First-principles data

Task: estimate the HSE06, of the electrons alone, at long wavelengths result for orthorhombic strontium metavanadate (space group Pnma).
Answer: birefringence 0.153 and refractive index 1.965

Task: estimate the r2SCAN+rVV10 result for the (100) surface of cubic Sc$_{2}$ZnO$_{4}$ (space group Fd$\bar{3}$m).
Answer: semilocal electron affinity 2.30 eV and semilocal ionisation energy 5.95 eV

Task: estimate the r²SCAN result for monoclinic Zr$_{2}$Hf$_{2}$N$_{3}$ (space group C2/m).
Answer: shear modulus 117 GPa and Young's modulus 299 GPa

Task: estimate the r2SCAN, against HSE06's band edges result for S$_{i}$ in orthorhombic silver metagermanate (space group P2$_{1}$2$_{1}$2$_{1}$).
Answer: defect's donor level, below the conduction-band bottom 0.65 eV and defect's deepest level, from the nearer band edge 0.65 eV

Q: What does r²SCAN give for CeNiCuGe2 (space group P4/nmm)?
A: The bulk modulus is 110 GPa.

Q: What does r²SCAN give for monoclinic holmium niobate (space group C2/c)?
A: The depth of the self-trapped electron's level is 1.61 eV and the electron self-trapping energy is 0.65 eV.

Q: What does r²SCAN give for the (112) surface of orthorhombic scandium vanadate (space group Cmcm)?
A: The ionization energy is 7.57 eV.

Q: What does r²SCAN give for cubic W$_{31}$K (space group Fm$\bar{3}$m) (spin-unpolarized)?
A: The formation energy is 0.25 eV/atom.